formula & symmetry & case & theory & remark & result \\
\hline
orthorhombic Cu$_3$PS$_2$Se$_2$ & Pmn2$_1$ & Bi substituting for Se (BiSe) (site 1 of 2), substitution level 1/8 & PBEsol & doubtful: the moment doesn't fit the electron count, so bands are partly filled on this k-mesh & calculated gap between filled and empty levels 0.000 eV \\
orthorhombic ordered GaP$_{0.75}$As$_{0.125}$Sb$_{0.125}$ & Amm2 & N substituting for P (NP) (site 3 of 3), dopant: N, 8.33% & PBEsol & - & calculated gap between filled and empty levels 0.000 eV \\
monoclinic SrHfV$_2$O$_8$ & C2/m & N substituting for O (N$_{\mathrm{O}}$) (site 2 of 3), substitution level 1/32 & r2SCAN & - & calculated gap between filled and empty levels 1.108 eV \\
orthorhombic In$_5$GaP$_2$Sb$_4$ & Pmm2 & neutral Ga self-interstitial (Ga$_{\mathrm{i}}$), periodic cell with 24 atoms & rMS-RPBEl & - & calculated gap between filled and empty levels 0.000 eV \\
monoclinic In$_7$NP$_6$ & Cm & As substituting for P (AsP) (site 3 of 3), substitution level 1/12 & MS-PBEl & - & calculated gap between filled and empty levels 0.000 eV \\
orthorhombic CCdTS (Cu$_2$CdSnS$_4$) & Pmn2$_1$ & Zn substituting for Cd (ZnCd), substitution level 1/4 & GW (G0W0 from r2SCAN) & - & calculated gap between filled and empty levels 0.373 eV \\
orthorhombic MgCd$_2$S$_2$Se & Imm2 & As substituting for Se (AsSe), substitution level 1/5 & PBEsol & - & calculated gap between filled and empty levels 0.199 eV \\
Ba3Y4O9 & R3 & Au substituting for Y (site 4 of 4), 6.25% Au & RS-DDH & - & calculated gap between filled and empty levels 3.172 eV; net spin moment of the cell 2 μB; largest spin moment on one atom 0.922 μB \\